DFT results

When β-RhBi2 is calculated with r2SCAN meta-GGA, the product of λ and the phonons' mean square energy in r2SCAN is 22 meV² and the logarithmic mean energy of the phonons that couple in r2SCAN is 8.7 meV.

We ran r2SCAN meta-GGA on monoclinic Ni3PtSi4 (P2_1/m, #11) and found that its product of λ and the phonons' mean square energy in r2SCAN is 195 meV² and its logarithmic mean energy of the phonons that couple is 20.3 meV.

We ran r2SCAN meta-GGA on HoTaC2 (R-3m) and found that its product of λ and the phonons' mean square energy in r2SCAN is 547 meV² and its logarithmic mean energy of the phonons that couple is 23.6 meV.